First-principles data

compound & symmetry & case & theory & remark & result \\
\hline
one Pt atom on free-standing monolayer 1H-MoS₂ with O substituting both S atoms of one column & - & - & RPBE on r²SCAN+rVV10 geometries & the same calculation in r2SCAN+rVV10 missed its lab check; a site away from the opening is lower & adsorption energy at the most stable site, relative to the isolated atom (positive = bound) 1.88 eV; lowest-energy-site energy with respect to an adatom on the pristine monolayer 0.26 eV \\
isolated neutral Ge–Sn diatomic system & - & lowest electronic state found, relative to the separated-atom limit & scalar-relativistic MP2 & not checked against measurements & interaction potential at an internuclear distance of 1.4 Å 26.73 eV; interaction potential at an internuclear distance of 1.5 Å 16.56 eV; interaction potential at an internuclear distance of 1.6 Å 9.842 eV; interaction potential at an internuclear distance of 1.8 Å 2.441 eV; interaction potential at an internuclear distance of 2 Å -0.654 eV; interaction potential at an internuclear distance of 2.2 Å -1.727 eV \\
adsorption structure of SiH₂Cl₂ on bare, non-hydroxylated β-Ga₂O₃(010) & - & coverage 0.73 per nm², reacted: split into SiH2 (on O) and 2 × Cl (on Ga), 2 Si-Cl bonds opened & rev-vdW-DF2//r²SCAN+rVV10 & not checked against measurements; the surface is metastable, as it has a lower form; other products may be lower & adsorption energy of the reacted state relative to the gas-phase molecule (negative if exothermic) -3.60 eV \\
Si(100)-(2×1), with one H on each dimer atom & - & reaction MoCl5 → MoCl4* + Cl* (opening one of the surface's Si-Si bonds), 1.18 nm² cell, gas at 10 Pa & transition-state theory on rev-vdW-DF2//r²SCAN+rVV10 & this method missed its lab check on sticking probabilities; a lower path may exist; with estimated vibrations & log10(k/s⁻¹) from the adsorbed state at 250 °C 0.3 \\
gas-phase dissociation GaH3(OMe2) → GaH2(OMe2) + H & - & - & B2GP-PLYP-D3(BJ)//ωB97X-D3(BJ) & not checked against measurements & bond cleavage energy at 0 K 3.46 eV \\
product complex of the gas-phase silylation Ru(acac)2(CO)2 + Si2H6 → Ru(SiH3)(acac)(CO)2 + SiH3OC(CH3)(CHC(CH3)(O)) & - & singlet; acac: acetylacetonate & ωB97M-V//ωB97X-D3(BJ) & not checked against measurements & ΔH(298 K) relative to separated reactants -76.7 kJ mol⁻¹ \\
zinc blende Ge₀.₅Si₀.₅ & F-43m & substitutional P impurity at the Ge site (P_Ge), ordered host, defect in charge state +1, excluding free-carrier scattering & r²SCAN + T-matrix and Boltzmann transport & this method missed its lab check on dopants that give free carriers; the real, disordered material conducts heat much less well & lattice thermal conductivity at 300 K for a defect concentration of 1 × 10¹⁷ cm⁻³ 128 W m-1 K-1; κ_lat(300 K) at a defect concentration of 1×10¹⁸ cm⁻³ 127 W m-1 K-1; phonon thermal conductivity at 300 K and a defect density of 1 × 10¹⁹ cm⁻³ 121 W m-1 K-1; lattice thermal conductivity κL (300 K, 1e20 defects/cm³) 90.5 W m-1 K-1; κph (T = 300 K, n_def = 1 × 10²¹ cm⁻³) 40.7 W m-1 K-1 \\
polar orthorhombic Hf₀.₅Zr₀.₅O₂ (space group 29) with a cation-site Ti fraction of 3.12% & - & no applied stress, one SQS realization with cell contents Zr₁₆Hf₁₅TiO₆₄ & HSE06 hybrid DFT & - & average low-frequency dielectric constant at constant strain 23.9; static dielectric constant along the long a axis at fixed strain 20.6; κ along b (static, fixed strain) 25.8; clamped static relative permittivity along the polar axis c 25.3 \\
a-SiO₂ with a surface OH coverage of 4.1 per nm² & - & tetrakis(dimethylamido)hafnium adsorbed on a full inhibitor layer of dichlorodimethylsilane (bound by SiMe2Cl2 + H* → SiC2H6Cl* + HCl; 2.8 per nm²), less one molecule per cell,, in-plane cell area 1.45 nm² & HSE06-D3(BJ)//r²SCAN+rVV10 & not checked against measurements; one patch of a glass that a learned potential made; the slab has a lower form & adsorption energy for molecular (undissociated) adsorption, negative if favorable -0.91 eV \\
gaseous ReOF5 & - & name: pentafluorooxorhenium & ωB97M-V//ωB97X-D3(BJ) & not checked against measurements & IE_v 14.55 eV; adiabatic IP 12.89 eV; EA_v 4.30 eV; adiabatic electron affinity (EA_a) 4.68 eV; VDE of the anion 5.15 eV \\
gaseous CH3CHNCH3 & - & 10 Pa mixed with 100 Pa of N₂ & unimolecular rate theory on PBE0-D3(BJ) & the same calculation in ωB97M-V missed its lab check on main-group rates; faster routes may be missing & decadic logarithm of the maximum total rate coefficient for single-step unimolecular decomposition in s⁻¹ at 100 °C -24.0; decadic logarithm of the maximum total rate coefficient for single-step unimolecular decomposition in s⁻¹ at 200 °C -15.0; decadic logarithm of the maximum total rate coefficient for single-step unimolecular decomposition in s⁻¹ at 300 °C -9.2; decadic logarithm of the maximum total rate coefficient for single-step unimolecular decomposition in s⁻¹ at 400 °C -5.2; lower-limit temperature for total one-step unimolecular decomposition at 0.01 s⁻¹ 520 °C \\
rutile tin dioxide & P4₂/mnm & substitutional Fe impurity at the Sn site (Fe_Sn), charge -1, spin 5/2, about D2h symmetry, nucleus: Sn with 6 O at 2.05 to 2.07 Å, 4.76 Å from the atom with the most spin, mean of 4 alike & DD-PBE0 on HSE06 geometries & - & Voronoi spin population of the atom 0.000 electrons \\